Computed values

Crystal  Space group  System  Method  Remark  Result
SnSi$_2$Ge$_3$  P3m1  uniaxial strain ∥ [0001]: +1%  optB88-vdW  -  density of states within about 0.2 eV of the Fermi energy 0.037 states/eV per atom
Tl$_3$AsSe$_3$  R3m  (10$\bar{1}$0) plane strained biaxially by +2%  DFT (PBE)  -  energy difference ΔE with respect to the unstrained lattice 0.876 meV per atom; mean in-plane stress σ$_∥$ (positive = tensile) 0.219 GPa
Sb$_2$Se$_2$Te  -  2D sheet, both in-plane lattice constants changed by +4.5%  SCAN  doubtful  ionization energy 5.5 eV
InAl2N3  P3m1  on the lattice of GaAl2N3  MACE-MPA-0 (machine-learned potential)  -  bulk modulus B 248 GPa